Calculated properties

With optB88-vdW//r²SCAN+rVV10, we obtain for (cyclopentadienyl)tris(dimethylamido)hafnium adsorbed on a full inhibitor layer of HCOOH (bound by HCOOH + OH* → CHO2* + H2O; 4.1 per nm²), less one molecule per cell, on OH-terminated amorphous SiO2 (4.1 OH nm⁻²) (1.45 nm² cell) (remark: not checked against measurements; one patch of a glass that a learned potential made; the slab has a lower form) a molecular adsorption energy (negative if bound) of -1.29 eV.